DFT results

crystal; space group; theory; formation energy per atom [eV per atom]
Ca2Cu2PAs; P-6m2; PBEsol; -0.86